DFT results

HfTi2GeC4 in P3m1, No. 156
functional: PBEsol
calculated smallest direct gap: 0.871 eV

K2AuH5 in I4mm
functional: HSE06
calculated smallest direct gap: 2.645 eV

wolframite InNbO4, +1.5% [100]/[010] shear strain
functional: CAM-B3LYP
calculated smallest direct gap: 8.182 eV
energy relative to the unstrained cell: 0.497 meV/atom
shear stress: 0.882 GPa

W3Te5S in Cm, No. 8
functional: HSE06
calculated smallest direct gap: 1.478 eV

InAlSe2Te in Cm, No. 8, biaxially strained by +1.6% in the (001) plane
functional: HSE06+D3(BJ)
remark: doubtful: the gap is so narrow that the bands may be crossed or inverted
calculated smallest direct gap: 1.023 eV

Al4NP2As in Pmm2, +1% uniaxial strain along [001], other dimensions held
functional: PBEsol
calculated smallest direct gap: 0.713 eV

Rb2TiBr6 (rubidium titanium bromide) in I4/m, No. 87, using the Rb2ZrBr6 cell parameters
functional: evGW0@r²SCAN
calculated smallest direct gap: 4.385 eV

P2Te5 in Fdd2, No. 43
functional: GW (G0W0@r²SCAN)
calculated smallest direct gap: 1.334 eV